Calculated properties

We ran RPBE on an isolated Al adatom on Al(111) with 0.25 ML of Co substituted into the surface layer (remark: not checked against measurements; the adatom is partly embedded, or the surface buckles under it; probably depends on the cell's size; the clean slab's structure differs between functionals; the added element's arrangement is assumed) and found that its activation energy for surface diffusion by hopping, second-lowest-barrier direction is 1.360 eV.
We ran r2SCAN+rVV10 on an Ir adatom on bare InP(110) (remark: this method missed its lab check on barriers; the adatom is metastable, as it's lower once it enters or rearranges the surface; it may sink or react before it hops; it lies within the top layers, so is no ordinary adatom) and found that its activation energy for surface diffusion by hopping, second-lowest-barrier direction is 1.740 eV.
We ran r2SCAN+rVV10 on a single Co adatom on bare α-quartz SiO2(0001), closed by siloxane bridges (remark: this method missed its lab check on barriers; a lower route may have been missed; the saddle is unconfirmed) and found that its activation energy for surface diffusion by hopping, second-lowest-barrier direction is 0.154 eV.